First-principles data

Task: estimate the HSE06 hybrid DFT result for carbon substituting for nitrogen in BN [F4̄3m] (charge 0, spin 1/2, about C3v symmetry, nucleus: B with 4 N at 1.56 Å, 3.88 Å from the atom with the most spin, mean of 3 alike).
Answer: boron-11 quadrupole coupling constant (QCC) -0.08 MHz, ∫(ρ↑ − ρ↓) dV over the atom's Voronoi cell 0.004 electrons and l = 1 component of the spin population in the atom's PAW sphere 0.003 electrons